DFT results

Task: estimate the HSE12 result for the (010) surface plane of Rb2Se5 in No. 12 (21.2 Å slab).
Answer: ionization potential 4.82 eV

Q: What does PBEsol give for the (11-20) surface of In2Al3P5 in R3m (4.0 Å film)?
A: The ionization potential is 5.77 eV.

Q: What does LDA give for a sheet of ordered Hf0.75Ti0.25S1.25Se0.75 in No. 8 (1-layer-thick film)?
A: The ionization potential is 6.07 eV.

Task: estimate the rVV10 result for a sheet of GeAsSe in No. 12 (3 monolayers).
Answer: ionization potential 4.85 eV

Q: What does HSE06+D3 give for a sheet of PbCdI4 in No. 12 (1-layer-thick film)?
A: The ionization potential is 6.70 eV.

Q: What does HSE06@PBE give for a sheet of As2Se3 in C2/m (2 layers)?
A: The ionization potential is 5.37 eV.

Q: What does TM give for the (100) surface of Ba2YO3F in P4/nmm (6.5 Å film)?
A: The ionization potential is 3.51 eV.

Q: What does rMS-RPBEl give for a sheet of ordered MoSe1.5Te0.5 in No. 6 (1-layer-thick film) (remark: doubtful)?
A: The ionization potential is 5.04 eV.

Task: estimate the SCAN result for the (110) surface plane of CaTiF6 in No. 225 (11.6 Å slab).
Answer: ionization potential 9.19 eV

Q: What does TASK give for a sheet of Sb2STe2 (remark: doubtful)?
A: The ionization potential is 5.58 eV.

Q: What does r2SCAN give for the (010) surface of Cs2SnHg2Te4 in C2/m (9.4 Å film)?
A: The ionization potential is 3.94 eV.

Q: What does r2SCAN give for a neutral S vacancy in a sheet of HfSn2S2Se4 (27-atom cell) (remark: doubtful)?
A: The ionization potential is 5.94 eV.

Q: What does N12-SX give for the (010) surface plane of Mg3SSe2 in No. 9 (6.2 Å slab)?
A: The ionization potential is 6.39 eV.

Q: What does r²SCAN+D3(BJ)+SOC give for the (010) surface of FrLi2As in Pmmn (17.6 Å film)?
A: The ionization potential is 2.64 eV.

Q: What does HSE06 give for the (100) surface plane of Ba2ThAg2Se5 in No. 12 (19.0 Å slab)?
A: The ionization potential is 4.73 eV.

Task: estimate the PBEsol result for the (110) surface plane of Nowotny–Juza LiZnAs (12.5 Å slab).
Answer: ionization potential 3.96 eV